Relaxed structures from a DFT study of these cases:
- a regular As-As bond with added 2 H near the interface of Al2O3 on As-terminated GaAs(001)
- a regular As-As bond near the interface of Al2O3 on As-terminated GaAs(001)

They can include metastable forms and reference structures, such as a clean host or a free molecule. Learned potentials proposed many of the starting structures, and made any amorphous part.

A periodic cell (Al56As56Ga48H6O78, charge +2), relaxed in r2SCAN:
244
Lattice="11.3358 0 0 0 11.3358 0 -0.0883 -0.3394 31.3893" pbc="T T T"
As 9.61 3.459 0.049
As 3.623 3.498 0.264
As 1.104 6.51 0.267
As 7.543 7.321 0.304
As 0.863 0.405 0.392
H 0.041 5.454 0.514
As 10.328 10.016 0.559
As 4.85 10.152 0.742
As 6.564 0.579 0.922
Ga 8.576 5.282 1.408
Ga 11.156 2.517 1.634
Ga 2.7 5.255 1.693
Ga 5.38 2.665 1.762
Ga 0.037 8.059 1.817
Ga 5.893 8.177 1.883
Ga 2.756 11.014 1.896
Ga 8.579 10.928 2.092
As 7.073 3.964 3.002
As 4.239 6.723 3.043
As 9.844 6.666 3.123
As 1.316 3.839 3.158
As 1.445 9.472 3.249
As 4.126 1.156 3.291
As 9.939 1.152 3.301
As 7.145 9.526 3.458
Ga 5.651 5.314 4.5
Ga 8.412 2.562 4.582
Ga 11.273 5.281 4.567
Ga 2.872 8.056 4.617
Ga 0.009 10.956 4.637
Ga 2.714 2.53 4.689
Ga 8.551 8.026 4.72
Ga 5.607 11.025 4.67
As 7.058 1.101 6.03
As 4.234 3.931 6.001
As 9.859 3.909 6.036
As 1.401 6.666 6.003
As 7.035 6.661 6.048
As 4.221 9.541 6.04
As 1.381 1.036 6.084
As 9.952 9.519 6.055
Ga 5.628 2.502 7.435
Ga 11.274 2.46 7.448
Ga 5.652 8.133 7.444
Ga 8.493 10.964 7.411
Ga 2.816 5.298 7.452
Ga 8.459 5.285 7.483
Ga 0.028 8.098 7.453
Ga 2.814 10.952 7.48
As 7.088 9.547 8.845
As 9.887 1.025 8.867
As 4.247 1.057 8.865
As 1.388 3.865 8.857
As 7.047 3.87 8.892
As 4.228 6.727 8.866
As 9.909 6.705 8.869
As 1.412 9.513 8.89
Ga 8.467 2.433 10.276
Ga 2.812 2.461 10.276
Ga 5.644 5.32 10.276
Ga 11.302 5.264 10.285
Ga 2.832 8.119 10.314
Ga 8.494 8.124 10.275
Ga 11.303 10.92 10.27
Ga 5.695 10.985 10.26
As 1.405 0.996 11.66
As 7.098 1.033 11.743
As 9.861 3.845 11.701
As 4.238 3.905 11.69
As 1.396 6.673 11.706
As 7.09 6.696 11.711
As 9.88 9.528 11.729
As 4.3 9.556 11.673
Ga 11.268 2.363 13.038
Ga 5.703 2.536 13.084
Ga 2.806 5.27 13.138
Ga 11.28 8.054 13.1
Ga 5.716 8.161 13.096
Ga 2.891 10.973 13.062
Ga 8.452 5.246 13.161
Ga 8.5 10.942 13.192
As 1.349 3.742 14.433
As 1.436 9.521 14.389
As 4.269 1.159 14.461
As 4.286 6.762 14.51
As 9.93 1.025 14.605
As 9.874 6.638 14.569
As 7.063 9.529 14.643
As 7.037 3.862 14.678
Ga 2.812 2.48 15.94
Ga 11.205 5.025 15.879
Ga 2.783 8.135 15.877
Ga 0.093 10.893 15.893
Ga 5.658 11.119 15.889
Ga 5.496 5.282 16.034
Ga 8.567 8.149 16.047
Ga 8.55 2.454 16.076
As 1.882 6.046 17.035
As 10.552 9.02 17.097
As 3.69 10.163 17.151
As 1.885 0.595 17.39
As 3.67 4.309 17.438
As 7.101 0.967 17.514
As 10.123 3.609 17.528
As 7.041 6.69 17.501
H 6.066 2.062 17.796
H 1.397 6.253 18.467
Al 8.718 5.271 18.577
H 2.915 2.417 19.107
Al 10.186 9.815 19.253
Al 4.479 10.259 19.389
O 9.69 6.211 19.719
Al 6.423 7.379 19.726
O 8.643 10.245 19.92
O 2.923 2.053 20.032
O 5.146 8.726 20.016
O 0.365 10.652 19.966
O 5.47 0.285 20.076
Al 7.453 0.124 20.191
Al 1.477 0.684 20.236
O 8.185 4.409 20.161
O 2.249 7.57 20.239
O 10.892 8.377 20.192
O 5.525 3.294 20.405
Al 1.18 9.09 20.406
O 2.9 10.29 20.399
O 8.3 1.664 20.519
O 0.335 2.086 20.502
O 5.108 6.271 20.477
Al 4.646 1.773 20.568
O 0.293 4.755 20.665
Al 3.965 7.602 20.712
Al 7.288 3.115 20.806
O 2.781 4.704 20.85
Al 1.511 6.01 20.773
O 7.714 7.844 20.84
Al 9.83 4.846 20.944
Al 9.546 7.48 20.982
Al 1.408 3.432 21.084
Al 4.567 4.71 21.133
Al 10.029 1.717 21.185
H 3.23 10.239 21.355
O 9.732 3.293 22.042
Al 7.81 9.183 22.04
O 1.888 0.845 22.119
O 7.31 10.904 22.052
O 10.331 0.378 22.232
O 9.653 6.096 22.222
O 1.084 9.213 22.191
O 4.44 1.772 22.307
O 9.538 8.898 22.298
O 3.723 7.804 22.441
O 1.282 6.45 22.511
Al 10.85 10.077 22.541
O 7.045 2.932 22.577
O 4.059 10.319 22.77
O 1.376 3.505 22.94
O 4.836 4.53 22.852
Al 3.426 0.526 23.034
Al 2.029 7.977 23.042
O 6.59 8.599 23.253
Al 4.85 8.902 23.315
Al 5.475 2.706 23.424
Al 8.613 3.076 23.405
Al 1.248 1.807 23.555
Al 7.521 0.23 23.706
Al 1.244 5.153 23.749
Al 9.463 5.967 23.954
O 8.692 1.511 24.129
O 6.016 0.943 24.315
O 11.175 10.412 24.273
O 8.455 4.502 24.384
O 2.658 1.153 24.474
O 8.646 7.417 24.497
Al 4.556 5.073 24.61
O 2.73 5.662 24.588
O 8.633 10.424 24.597
O 11.259 1.791 24.671
O 11.045 5.449 24.681
O 1.998 8.538 24.692
Al 9.997 0.418 24.77
O 4.934 3.329 24.947
Al 6.64 7.691 24.892
O 6.229 5.95 25.034
O 4.831 8.283 24.959
Al 9.035 8.883 25.416
Al 0.733 9.548 25.478
O 4.221 10.652 25.825
Al 7.456 4.904 25.858
Al 3.412 9.06 25.867
Al 5.603 0.402 25.979
Al 2.837 0.595 26.187
O 7.478 8.552 26.313
O 10.669 8.773 26.33
Al 2.708 6.057 26.414
O 1.921 10.366 26.431
Al -0.036 2.019 26.485
O 4.112 5.043 26.476
Al 10.783 5.169 26.544
O 10.255 0.537 26.58
O 8.935 5.656 26.612
Al 4.702 3.397 26.74
O 4.434 1.53 26.826
O 1.703 1.909 26.824
O 6.973 0.096 26.924
O 10.56 3.503 26.96
O 6.52 3.837 26.972
O 1.115 5.634 26.971
O 3.132 7.711 26.991
Al 7.644 8.405 28.041
Al 11.061 8.685 28.178
Al 10.3 0.319 28.362
O 3.715 3.163 28.421
Al 8.79 5.679 28.402
O 7.362 6.733 28.493
Al 1.747 2.401 28.582
O 10.52 5.553 28.628
O 9.342 8.608 28.65
Al 6.91 0.152 28.652
O 11.19 1.797 28.685
O 1.014 7.637 28.708
O 0.172 10.347 28.683
Al 4.417 1.405 28.769
Al 6.789 3.58 28.756
Al 2.944 7.721 28.795
O 8.458 4.038 28.881
Al 1.023 5.76 28.937
O 5.107 -0.236 28.96
O 6.204 1.939 28.991
O 8.758 0.004 29.149
O 2.639 0.898 29.063
Al 10.51 3.552 29.096
O 1.029 3.917 29.146
O 2.893 5.904 29.065
O 4.817 7.789 29.302
O 7.038 9.547 29.253
O 5.631 4.858 29.404
O 2.935 9.443 29.383
Al 1.741 10.753 29.582
Al 3.877 4.494 29.655
Al 4.765 9.554 29.747
Al 6.071 6.564 29.771
Al 8.728 9.716 30.026
H 6.838 0.414 30.85

A periodic cell (Al56As56Ga48H6O78, charge +2), relaxed in r2SCAN:
244
Lattice="11.3358 0 0 0 11.3358 0 -0.0883 -0.3394 31.3893" pbc="T T T"
As 9.623 3.44 0.032
As 3.644 3.489 0.259
As 1.114 6.494 0.263
As 7.554 7.29 0.298
As 0.878 0.391 0.381
H 0.052 5.438 0.515
As 10.338 10.007 0.545
As 4.867 10.137 0.744
As 6.58 0.568 0.916
Ga 8.584 5.258 1.389
Ga 11.169 2.498 1.614
Ga 2.714 5.241 1.685
Ga 5.396 2.653 1.754
Ga 0.045 8.047 1.804
Ga 5.912 8.155 1.873
Ga 2.769 11 1.886
Ga 8.591 10.916 2.079
As 7.09 3.946 2.999
As 4.252 6.709 3.038
As 1.328 3.822 3.147
As 9.854 6.65 3.111
As 1.456 9.457 3.24
As 4.141 1.142 3.283
As 9.954 1.137 3.292
As 7.161 9.51 3.448
Ga 5.667 5.299 4.49
Ga 8.428 2.545 4.573
Ga 11.287 5.268 4.552
Ga 2.885 8.042 4.606
Ga 0.022 10.942 4.625
Ga 2.728 2.518 4.677
Ga 8.567 8.011 4.708
Ga 5.622 11.01 4.657
As 7.073 1.086 6.024
As 4.248 3.918 5.994
As 9.876 3.895 6.028
As 7.051 6.648 6.04
As 1.415 6.651 5.995
As 4.234 9.527 6.031
As 9.965 9.507 6.049
As 1.396 1.022 6.074
Ga 11.29 2.446 7.435
Ga 5.643 2.488 7.424
Ga 2.833 5.286 7.443
Ga 0.044 8.086 7.44
Ga 5.667 8.119 7.43
Ga 8.507 10.951 7.404
Ga 8.477 5.272 7.471
Ga 2.829 10.941 7.467
As 1.405 3.85 8.849
As 7.099 9.532 8.839
As 4.261 1.044 8.857
As 9.903 1.015 8.862
As 7.064 3.858 8.882
As 4.245 6.716 8.861
As 9.927 6.693 8.861
As 1.426 9.502 8.88
Ga 5.705 10.969 10.25
Ga 2.83 2.448 10.267
Ga 8.484 2.426 10.267
Ga -0.013 5.251 10.271
Ga 5.667 5.311 10.266
Ga 2.846 8.111 10.302
Ga 8.51 8.112 10.262
Ga -0.016 10.909 10.261
As 1.419 0.986 11.656
As 7.115 1.017 11.727
As 9.875 3.846 11.697
As 4.263 3.894 11.679
As 1.415 6.66 11.696
As 7.115 6.686 11.71
As 4.307 9.547 11.674
As 9.892 9.517 11.721
Ga 11.277 2.358 13.022
Ga 5.725 2.517 13.066
Ga 2.846 5.274 13.123
Ga 11.292 8.039 13.079
Ga 5.73 8.149 13.083
Ga 2.895 10.963 13.066
Ga 8.477 5.245 13.171
Ga 8.513 10.935 13.182
As 4.289 1.153 14.448
As 1.384 3.734 14.399
As 1.432 9.487 14.38
As 4.336 6.74 14.513
As 9.941 1.023 14.596
As 9.891 6.653 14.599
As 7.064 9.532 14.633
As 7.064 3.84 14.666
Ga 2.82 8.124 15.845
Ga 2.827 2.473 15.92
Ga -0.04 5.035 15.855
Ga 0.11 10.892 15.864
Ga 5.673 11.123 15.892
Ga 5.565 5.259 16.049
Ga 8.563 2.445 16.077
Ga 8.56 8.197 16.072
As 1.947 6.048 17.031
As 3.71 10.144 17.093
As 10.499 9.11 17.189
As 1.861 0.598 17.335
As 3.707 4.291 17.427
As 7.108 0.97 17.526
As 10.2 3.579 17.545
As 7.02 6.704 17.571
H 6.1 2.088 17.792
Al 9.128 5.628 18.07
H 1.462 6.288 18.456
H 2.735 2.385 19.128
Al 10.058 9.786 19.395
Al 4.138 10.432 19.392
O 9.58 6.191 19.678
O 5.287 0.388 20.005
O 8.444 10.162 20.026
O 2.763 2.113 20.081
Al 7.032 6.373 20.054
O 10.985 8.278 20.123
O 2.505 10.472 20.125
Al 7.318 0.176 20.186
Al 1.364 0.596 20.35
O 2.348 7.574 20.275
O 5.434 3.319 20.44
Al 1.242 9.126 20.417
O 0.018 10.676 20.377
O 8.202 1.749 20.484
O 5.218 6.251 20.542
O 4.847 9.152 20.474
Al 4.507 1.841 20.591
O 0.249 2.065 20.552
O 0.261 4.787 20.626
O 7.777 4.786 20.613
O 2.763 4.732 20.827
Al 1.514 6.043 20.781
Al 4.073 7.582 20.782
Al 7.181 3.189 20.91
Al 9.758 4.878 20.926
O 7.809 7.696 20.925
Al 1.371 3.437 21.034
Al 9.65 7.506 21.054
Al 9.941 1.74 21.226
Al 4.516 4.723 21.197
H 4.666 9.699 21.331
Al 7.829 9.246 21.876
O 9.59 3.346 21.981
O 7.229 10.968 22.039
O 1.792 0.768 22.169
O 9.786 6.121 22.218
O 9.591 9.005 22.186
O 1.126 9.178 22.193
O 4.334 1.736 22.325
O 10.166 0.501 22.431
Al 10.928 10.205 22.397
O 1.309 6.442 22.523
O 3.791 7.71 22.524
O 6.957 2.87 22.645
O 4.217 10.267 22.737
O 1.399 3.507 22.899
O 4.792 4.527 22.89
Al 3.371 0.382 22.973
Al 2.079 7.965 23.04
O 6.652 8.602 23.217
Al 8.538 3.095 23.422
Al 4.915 8.837 23.377
Al 5.402 2.586 23.489
Al 1.304 1.83 23.571
Al 7.513 0.251 23.707
Al 1.274 5.143 23.745
Al 9.519 5.975 23.946
O 8.631 1.574 24.212
O 11.24 10.445 24.184
O 5.988 0.926 24.332
O 2.689 1.079 24.45
O 8.469 4.544 24.358
O 8.716 7.437 24.456
O 8.662 10.451 24.539
Al 10.033 0.461 24.6
O -0.058 1.861 24.628
Al 4.57 5.068 24.627
O 2.737 5.643 24.616
O 11.077 5.428 24.685
O 2.064 8.564 24.68
Al 6.733 7.683 24.86
O 4.882 3.309 24.969
O 6.265 5.948 25.023
O 4.913 8.269 25.018
Al 9.089 8.927 25.358
Al 0.768 9.59 25.415
O 4.231 10.626 25.841
Al 7.478 4.906 25.854
Al 3.446 9.035 25.881
Al 5.605 0.374 25.992
Al 2.85 0.577 26.181
O 7.555 8.555 26.279
O 10.715 8.797 26.275
Al -0.027 2.019 26.436
Al 2.725 6.041 26.427
O 1.924 10.367 26.44
O 10.296 0.527 26.494
O 4.148 5.054 26.499
Al 10.802 5.159 26.541
O 8.958 5.654 26.605
O 4.444 1.509 26.836
O 1.719 1.916 26.787
Al 4.707 3.389 26.752
O 6.982 0.066 26.919
O 10.572 3.494 26.962
O 6.539 3.825 26.954
O 1.132 5.617 26.981
O 3.142 7.696 26.998
Al 7.691 8.408 28.007
Al 11.103 8.686 28.119
Al 10.321 0.311 28.273
O 3.73 3.155 28.418
Al 8.808 5.678 28.396
O 7.384 6.742 28.478
Al 6.932 0.134 28.644
Al 1.747 2.387 28.553
O 10.534 5.54 28.627
O 9.39 8.6 28.614
O 11.208 1.778 28.655
Al 6.805 3.57 28.739
O 1.027 7.627 28.7
O 0.184 10.344 28.656
Al 4.431 1.39 28.762
Al 2.949 7.712 28.797
O 8.471 4.036 28.871
Al 1.033 5.747 28.935
O 5.126 -0.249 28.971
O 2.647 0.891 29.043
O 6.22 1.928 28.982
O 8.796 0.012 29.104
Al 10.523 3.534 29.062
O 1.042 3.9 29.14
O 2.904 5.894 29.073
O 7.095 9.545 29.233
O 4.827 7.788 29.304
O 5.649 4.854 29.387
O 2.936 9.437 29.383
Al 3.897 4.487 29.648
Al 1.741 10.75 29.557
Al 6.089 6.564 29.75
Al 4.754 9.547 29.75
Al 8.792 9.73 29.97
H 6.863 0.395 30.844

A periodic cell (Al56As56Ga48H6O78, charge +2), relaxed in r2SCAN:
244
Lattice="11.3358 0 0 0 11.3358 0 -0.0883 -0.3394 31.3893" pbc="T T T"
As 9.624 3.463 0.045
As 3.638 3.51 0.271
As 1.117 6.52 0.266
As 7.558 7.317 0.304
As 0.874 0.405 0.385
H 0.053 5.464 0.513
As 10.332 10.023 0.554
As 4.863 10.156 0.75
As 6.574 0.587 0.924
Ga 8.585 5.283 1.398
Ga 11.165 2.518 1.626
Ga 2.709 5.265 1.692
Ga 5.391 2.674 1.762
Ga 0.041 8.069 1.809
Ga 5.91 8.178 1.879
Ga 2.763 11.021 1.892
Ga 8.585 10.937 2.085
As 7.084 3.971 3.006
As 4.247 6.734 3.046
As 9.851 6.674 3.121
As 1.323 3.847 3.156
As 1.45 9.48 3.249
As 4.134 1.164 3.29
As 9.947 1.158 3.3
As 7.155 9.534 3.457
Ga 5.66 5.324 4.496
Ga 8.421 2.57 4.578
Ga 11.281 5.292 4.56
Ga 2.878 8.067 4.613
Ga 0.016 10.965 4.632
Ga 2.722 2.542 4.684
Ga 8.561 8.036 4.716
Ga 5.615 11.034 4.664
As 7.063 1.113 6.032
As 4.239 3.946 6.002
As 9.866 3.921 6.035
As 1.407 6.679 6.004
As 7.041 6.675 6.048
As 4.223 9.555 6.038
As 1.386 1.049 6.081
As 9.957 9.533 6.058
Ga 5.632 2.518 7.431
Ga 11.279 2.473 7.441
Ga 0.035 8.113 7.449
Ga 5.655 8.148 7.435
Ga 8.498 10.979 7.411
Ga 2.822 5.315 7.451
Ga 8.466 5.299 7.476
Ga 2.817 10.969 7.474
As 7.085 9.562 8.843
As 9.891 1.046 8.87
As 4.245 1.077 8.864
As 1.391 3.88 8.855
As 7.052 3.888 8.891
As 4.232 6.748 8.869
As 9.913 6.722 8.868
As 1.414 9.534 8.891
Ga 2.812 2.481 10.276
Ga 8.471 2.456 10.276
Ga -0.029 5.279 10.277
Ga 5.653 5.342 10.271
Ga 2.834 8.145 10.312
Ga 8.492 8.14 10.265
Ga -0.029 10.942 10.271
Ga 5.693 11.006 10.25
As 1.399 1.024 11.672
As 7.094 1.054 11.738
As 4.248 3.928 11.684
As 9.859 3.875 11.71
As 1.397 6.691 11.697
As 7.099 6.714 11.721
As 4.298 9.59 11.677
As 9.863 9.555 11.721
Ga 11.254 2.391 13.047
Ga 5.707 2.558 13.078
Ga 2.828 5.305 13.125
Ga 11.262 8.072 13.064
Ga 5.716 8.189 13.083
Ga 2.894 11.011 13.073
Ga 8.457 5.266 13.184
Ga 8.486 10.971 13.191
As 1.398 9.536 14.339
As 1.379 3.761 14.408
As 4.277 1.217 14.479
As 4.318 6.788 14.497
As 9.895 1.052 14.623
As 9.87 6.684 14.593
As 7.027 3.877 14.704
As 7.052 9.561 14.656
Ga 11.28 5.072 15.835
Ga 2.763 8.155 15.793
Ga 0.115 10.945 15.854
Ga 5.631 11.132 15.904
Ga 2.806 2.528 15.976
Ga 8.539 2.494 16.117
Ga 5.503 5.309 16.062
Ga 8.569 8.227 16.087
As 1.913 6.106 17
As 3.608 10.215 17.009
As 10.543 9.117 17.151
As 1.817 0.65 17.345
As 10.181 3.633 17.544
As 3.678 4.374 17.461
As 6.977 6.765 17.618
As 7.03 0.941 17.652
H 6.01 2.032 17.977
Al 9.108 5.675 18.081
H 1.413 6.4 18.399
H 5.544 8.491 19.17
Al 3.984 10.314 19.303
Al 10.17 9.743 19.375
O 9.56 6.161 19.711
O 4.907 8.823 19.846
O 8.566 10.083 20.003
Al 7.079 6.314 20.106
O 10.999 8.227 20.104
O 2.469 10.345 20.148
Al 7.602 0.161 20.17
O 4.961 0.22 20.295
O 2.614 2.047 20.256
O 2.33 7.495 20.261
Al 1.396 0.601 20.418
O 0.041 10.638 20.434
O 8.299 1.768 20.5
O 5.409 3.237 20.454
Al 1.238 9.05 20.458
Al 4.284 1.891 20.644
O 0.203 2.014 20.593
O 0.3 4.719 20.608
O 7.785 4.723 20.636
O 5.264 6.192 20.574
Al 4.065 7.496 20.702
O 2.818 4.712 20.84
Al 1.541 5.965 20.808
Al 7.163 3.133 20.915
Al 1.453 3.329 20.954
Al 9.809 4.839 20.95
O 7.822 7.678 20.951
Al 9.671 7.488 21.069
H 4.952 -0.224 21.212
Al 4.549 4.683 21.224
Al 9.975 1.752 21.322
Al 7.883 9.223 21.904
O 7.287 10.973 21.975
O 9.623 3.354 22.058
O 9.822 6.102 22.225
O 9.631 8.98 22.202
O 1.114 9.103 22.221
O 1.722 0.634 22.285
O 4.293 1.768 22.396
O 3.816 7.814 22.418
Al 10.967 10.203 22.406
O 10.128 0.469 22.485
O 1.35 6.398 22.534
O 6.97 2.822 22.649
O 4.323 10.395 22.656
O 1.425 3.472 22.89
O 4.839 4.517 22.915
Al 3.348 0.394 23.04
Al 2.11 7.925 23.042
O 6.681 8.641 23.193
Al 4.943 8.926 23.272
Al 5.413 2.577 23.511
Al 8.533 3.1 23.456
Al 1.3 1.824 23.598
Al 7.534 0.259 23.691
Al 1.294 5.091 23.743
Al 9.533 5.966 23.954
O 8.631 1.577 24.245
O 11.24 10.426 24.203
O 6.005 0.906 24.331
O 8.449 4.559 24.371
O 8.72 7.433 24.443
O 2.689 1.108 24.507
O 8.656 10.442 24.527
Al 10.036 0.451 24.603
O -0.065 1.859 24.648
Al 4.592 5.059 24.645
O 2.759 5.636 24.612
O 11.091 5.402 24.687
O 2.091 8.558 24.671
Al 6.713 7.71 24.837
O 4.909 8.314 24.919
O 4.933 3.308 24.997
O 6.257 5.977 25.042
Al 9.097 8.92 25.346
Al 0.782 9.571 25.418
Al 7.477 4.936 25.871
Al 3.47 9.031 25.853
O 4.236 10.63 25.851
Al 5.616 0.373 25.997
Al 2.849 0.574 26.218
O 7.552 8.557 26.265
O 10.722 8.782 26.275
Al 2.737 6.038 26.424
O 1.93 10.353 26.446
O 10.291 0.523 26.512
Al -0.033 2.015 26.451
O 4.153 5.045 26.509
Al 10.815 5.156 26.544
O 8.974 5.667 26.609
O 1.709 1.908 26.821
Al 4.726 3.389 26.774
O 6.988 0.065 26.931
O 4.455 1.508 26.853
O 10.577 3.496 26.982
O 6.552 3.851 26.978
O 1.145 5.616 26.98
O 3.181 7.693 26.982
Al 7.692 8.417 27.996
Al 11.108 8.689 28.116
Al 10.32 0.312 28.291
O 3.749 3.16 28.436
Al 8.822 5.694 28.4
O 7.392 6.75 28.477
Al 1.736 2.384 28.579
O 10.548 5.553 28.632
O 9.393 8.605 28.611
Al 6.939 0.142 28.655
O 11.2 1.781 28.685
O 1.044 7.634 28.684
O 0.188 10.345 28.666
Al 4.441 1.4 28.776
Al 6.82 3.584 28.758
Al 2.964 7.719 28.785
O 8.486 4.053 28.885
Al 1.045 5.754 28.933
O 5.135 -0.237 28.99
O 6.234 1.94 28.992
O 8.795 0.011 29.122
O 2.654 0.894 29.06
Al 10.523 3.545 29.071
O 2.914 5.902 29.074
O 1.045 3.907 29.152
O 7.094 9.543 29.232
O 4.836 7.796 29.306
O 5.661 4.865 29.408
O 2.945 9.441 29.383
Al 1.746 10.75 29.565
Al 3.906 4.498 29.657
Al 6.101 6.578 29.754
Al 4.762 9.554 29.756
Al 8.788 9.722 29.976
H 6.86 0.413 30.854

A periodic cell (Al56As56Ga48H6O78, charge +2), relaxed in r2SCAN:
244
Lattice="11.3358 0 0 0 11.3358 0 -0.0883 -0.3394 31.3893" pbc="T T T"
As 9.617 3.446 0.033
As 3.633 3.493 0.26
As 1.107 6.5 0.265
As 7.546 7.3 0.302
As 0.872 0.398 0.381
H 0.044 5.445 0.515
As 10.329 10.014 0.546
As 4.859 10.145 0.739
As 6.572 0.574 0.917
Ga 8.578 5.263 1.397
Ga 11.16 2.505 1.622
Ga 2.704 5.245 1.69
Ga 5.386 2.657 1.761
Ga 0.037 8.051 1.81
Ga 5.9 8.163 1.877
Ga 2.761 11.005 1.889
Ga 8.583 10.922 2.086
As 7.081 3.95 3.007
As 4.243 6.714 3.045
As 9.847 6.653 3.12
As 1.32 3.826 3.156
As 1.448 9.462 3.246
As 4.132 1.145 3.291
As 9.946 1.142 3.3
As 7.151 9.515 3.455
Ga 5.657 5.303 4.5
Ga 8.419 2.547 4.585
Ga 11.278 5.27 4.565
Ga 2.874 8.045 4.617
Ga 0.014 10.945 4.636
Ga 2.719 2.519 4.689
Ga 8.556 8.014 4.718
Ga 5.613 11.013 4.67
As 7.064 1.087 6.039
As 4.24 3.92 6.006
As 9.867 3.896 6.042
As 1.406 6.654 6.009
As 4.224 9.529 6.044
As 1.387 1.023 6.087
As 7.041 6.65 6.053
As 9.959 9.506 6.059
Ga 5.633 2.491 7.442
Ga 5.657 8.12 7.448
Ga 8.501 10.948 7.419
Ga 11.281 2.445 7.454
Ga 2.823 5.287 7.459
Ga 8.465 5.271 7.487
Ga 0.034 8.086 7.46
Ga 2.818 10.94 7.485
As 4.249 1.046 8.874
As 9.894 1.01 8.881
As 1.395 3.851 8.866
As 7.054 3.857 8.904
As 4.237 6.713 8.88
As 9.915 6.69 8.877
As 1.418 9.501 8.902
As 7.094 9.53 8.855
Ga 2.817 2.448 10.291
Ga 8.475 2.42 10.288
Ga -0.028 5.248 10.292
Ga 5.652 5.306 10.292
Ga 2.841 8.107 10.327
Ga 8.497 8.104 10.286
Ga -0.026 10.905 10.288
Ga 5.702 10.975 10.262
As 1.404 0.989 11.685
As 9.867 3.832 11.72
As 4.25 3.888 11.71
As 1.402 6.654 11.713
As 7.103 6.673 11.74
As 9.877 9.508 11.744
As 4.314 9.55 11.684
As 7.101 1.021 11.756
Ga 11.265 2.357 13.07
Ga 5.716 2.521 13.111
Ga 2.813 5.255 13.15
Ga 11.276 8.025 13.104
Ga 5.729 8.155 13.108
Ga 2.907 10.971 13.072
Ga 8.467 5.219 13.198
Ga 8.494 10.926 13.203
As 1.429 9.512 14.358
As 4.279 1.163 14.497
As 1.369 3.719 14.461
As 4.295 6.757 14.504
As 9.909 1.005 14.635
As 9.888 6.611 14.609
As 7.042 3.838 14.738
As 7.086 9.508 14.676
Ga 2.759 8.116 15.84
Ga 11.249 5.009 15.913
Ga 0.113 10.888 15.88
Ga 5.626 11.056 15.901
Ga 2.827 2.486 16.003
Ga 8.546 2.41 16.148
Ga 5.479 5.285 16.054
Ga 8.602 8.134 16.1
As 1.903 6.05 17.045
As 10.631 8.999 17.095
As 3.652 10.138 17.092
As 1.86 0.582 17.386
As 3.69 4.329 17.479
As 7.051 6.694 17.526
As 6.993 0.903 17.645
As 10.122 3.594 17.582
H 5.955 1.989 17.942
H 1.42 6.318 18.465
Al 8.695 5.263 18.632
Al 10.281 9.754 19.271
H 11.217 2.42 19.399
Al 4.191 10.203 19.379
O 9.716 6.183 19.733
Al 6.436 7.465 19.738
O 8.731 10.21 19.846
O 5.099 8.789 20.01
Al 7.619 0.108 20.123
O 11.021 8.29 20.143
Al 1.537 0.563 20.235
O 2.646 2.121 20.211
O 8.18 4.397 20.2
O 2.629 10.329 20.188
O 5.062 0.272 20.304
O 0.124 2.041 20.307
O 2.31 7.561 20.265
O 0.175 10.667 20.299
O 5.463 3.32 20.408
O 8.304 1.688 20.523
O 5.183 6.344 20.526
Al 1.271 9.11 20.455
Al 4.342 1.959 20.575
O 0.37 4.68 20.629
Al 7.227 3.111 20.802
Al 1.531 6.02 20.766
Al 3.994 7.632 20.776
O 7.758 7.879 20.836
O 2.866 4.794 20.859
Al 1.62 3.418 21.006
Al 9.881 4.835 20.963
Al 9.618 7.494 20.974
H 5.048 -0.135 21.23
Al 4.626 4.795 21.168
Al 9.938 1.721 21.292
O 7.325 10.919 21.964
O 9.734 3.315 22.086
Al 7.871 9.189 22.067
O 1.723 0.763 22.159
O 9.721 6.11 22.217
O 9.619 8.961 22.212
O 1.133 9.169 22.23
O 4.316 1.835 22.335
O 10.241 0.467 22.421
Al 10.958 10.166 22.415
O 1.298 6.429 22.507
O 3.756 7.857 22.497
O 7.012 2.922 22.568
O 4.335 10.451 22.694
O 1.433 3.486 22.88
O 4.877 4.58 22.873
Al 3.341 0.464 22.956
Al 2.053 7.943 23.074
O 6.633 8.624 23.258
Al 4.895 8.967 23.326
Al 5.439 2.673 23.436
Al 8.567 3.116 23.422
Al 1.262 1.826 23.565
Al 7.52 0.265 23.664
Al 1.267 5.124 23.724
Al 9.498 5.986 23.948
O 8.647 1.563 24.159
O 11.217 10.424 24.213
O 6.019 0.968 24.287
O 2.652 1.101 24.445
O 8.442 4.553 24.371
O 8.697 7.451 24.459
O 8.636 10.438 24.503
Al 10.031 0.451 24.614
O 11.255 1.863 24.642
Al 4.577 5.093 24.616
O 2.737 5.666 24.58
O 11.068 5.422 24.669
O 2.032 8.546 24.709
O 4.918 3.34 24.947
Al 6.659 7.721 24.893
O 4.868 8.325 24.967
O 6.241 5.985 25.053
Al 9.07 8.927 25.369
Al 0.749 9.582 25.446
O 4.224 10.661 25.808
Al 5.604 0.413 25.948
Al 7.465 4.935 25.863
Al 3.427 9.067 25.879
Al 2.841 0.596 26.168
O 7.527 8.573 26.29
O 10.689 8.799 26.3
Al 2.713 6.065 26.403
O 1.93 10.372 26.438
O 10.273 0.524 26.498
Al -0.045 2.022 26.453
O 4.122 5.059 26.478
Al 10.796 5.169 26.532
O 8.955 5.676 26.605
Al 4.704 3.407 26.735
O 4.439 1.536 26.811
O 1.706 1.922 26.786
O 6.969 0.093 26.894
O 10.558 3.507 26.957
O 6.527 3.85 26.959
O 1.125 5.634 26.966
O 3.153 7.71 26.993
Al 7.675 8.411 28.019
Al 11.084 8.686 28.142
Al 10.307 0.311 28.28
O 3.723 3.165 28.411
Al 8.805 5.688 28.398
Al 1.748 2.398 28.547
O 7.373 6.743 28.478
Al 6.918 0.148 28.622
O 11.194 1.786 28.637
O 10.531 5.551 28.626
O 9.37 8.605 28.632
Al 4.425 1.402 28.747
Al 6.797 3.582 28.74
O 1.025 7.635 28.697
O 0.177 10.349 28.657
Al 2.95 7.719 28.793
O 8.465 4.045 28.868
Al 1.031 5.755 28.932
O 5.116 -0.238 28.951
O 2.642 0.9 29.035
O 6.213 1.938 28.97
O 8.776 0.015 29.098
Al 10.514 3.544 29.06
O 1.033 3.907 29.131
O 2.899 5.902 29.072
O 7.07 9.554 29.231
O 4.824 7.794 29.303
O 5.64 4.86 29.392
O 2.936 9.445 29.376
Al 3.887 4.492 29.65
Al 1.74 10.757 29.557
Al 4.759 9.558 29.743
Al 6.081 6.569 29.758
Al 8.764 9.739 29.985
H 6.85 0.405 30.845
